When a Zn atom (bonded to 4 O; 3.31 Å from the defect) at an O vacancy (charge +2; the missing O was bonded to 2 Ga and 1 Zn; nearest metals Ga at 1.9 Å, Zn at 1.9 Å, Ga at 2.0 Å, Zn at 3.2 Å and Zn at 3.3 Å) in amorphous InGaZnO₄ cooled from the melt at 3 K/ps is calculated with HSE06 on r2SCAN geometries (remark: such values missed their lab check; a learned potential made the glass), the quadrupole coupling C_Q of ⁶⁷Zn is 31.3 MHz.
We ran HSE06 on r2SCAN geometries on a Zn atom (bonded to 4 O at 1.96 to 2.17 Å) in amorphous In-Zn oxide (In:Zn = 1:3) (defect-free, quenched sample 4) (remark: such values missed their lab check; a learned potential made the glass) and found that its quadrupole coupling C_Q of ⁶⁷Zn is 24.6 MHz.